Within r²SCAN+D3(BJ)-ATM, the (010) surface of Ti2Ru (Cmcm) (13.2 Å film) is found to have a surface energy of 2.81 J/m².

Ca₅Ir₃O₁₂ (P6̄2m) was studied in r²SCAN+rVV10, where its density of states within about 0.4 eV of the Fermi level equals 0.515 states/eV per atom.